First-principles data

Crystal, Space group, Functional, Remark, Result
Nb3Se4, "P63/m, hexagonal", r²SCAN, -, temperature coefficient of resistance (TCR) at 300 K 0.36 % per K; ρ(77 K) 63 μΩ-cm; 8 nm wire resistivity at 300 K along the best of three axes 150 μΩ-cm; current-weighted electron mean free path at 300 K 1.3 nm; Drude scattering time τ at 300 K 4.4 fs; Wiedemann–Franz electronic thermal conductivity at 300 K 1.9 W/m-K
1T-tantalum disulfide, -, r2SCAN+rVV10, has imaginary modes, softest phonon mode frequency (negative if unstable) -32 cm⁻¹; ω_max 387 cm⁻¹